DFT results

- scheelite-type zirconium germanate: DFT-r2SCAN E$_{f}$ -2.85 eV per atom
- BiInAu [P3m1, trigonal], neutral gold on the bismuth site (next to 4 Au, 3 Bi and 3 In), 36-atom supercell, elemental reference states: MACE-MPA-0 (machine-learned potential) ΔE$_{f}$ 0.04 eV
- (10$\bar{1}$0) CaSr$_{2}$O$_{3}$ surface [P$\bar{3}$m1, trigonal], 6.1 Å slab: DFT-r2SCAN valence band maximum below the vacuum level 3.39 eV
- MoNb$_{2}$TaS$_{8}$ [Pmm2, orthorhombic], neutral vacant niobium site (site 1 of 2), supercell size: 24 atoms: LDA (VWN) near-Fermi-level density of states (DOS, window half-width ≈ 0.4 eV) 0.514 states/eV per atom
- (010) Ag$_{2}$FeLa$_{5}$ surface [Pbam, orthorhombic], 18.3 Å slab: DFT-HSE06 work function 3.00 eV
- Ga$_{4}$Au$_{3}$Sr$_{2}$Sb [C222, orthorhombic], substitutional lithium impurity at the gallium site (site 2 of 3), 1 out of 12: DFT-PBEsol (remark: doubtful: the k-mesh, or the interpolation on it, may be too coarse) lattice parameter along the a axis 6.306 Å, b 6.335 Å
- MgCoGe [P4/nmm]: DFT-r2SCAN calculated band gap E$_{g}$ 0.00 eV
- A15 niobium-germanium [Pm$\bar{3}$n, cubic], substitutional rhodium impurity at the germanium site, 1 out of 8: BLYP (remark: doubtful: it includes the strain energy of another functional's geometry) substitutional energy -0.64 eV
- (010) AuHfN surface [Pmmn, orthorhombic], 10.1 Å slab: PET-OMat-S (machine-learned potential) (remark: doubtful) E$_{surf}$ 1.36 J/m²
- TlOsOCl$_{4}$ [C2/m, monoclinic]: rVV10 volume per atom 22.3 Å3/atom
- (0001) AlAu surface [P6$_{3}$/mcm, hexagonal], 9.5 Å slab: vdW-DF2 (remark: doubtful: it includes the strain energy of another functional's geometry) E$_{surf}$ 0.52 J/m²
- Li$_{3}$H$_{3}$N$_{2}$ [Pm, monoclinic], neutral vacant hydrogen site (site 1 of 2), supercell size: 32 atoms: DFT-PBEsol average outward relaxation of the first-neighbor shell around the defect 0.025 Å, greatest distance moved by any host atom 0.184 Å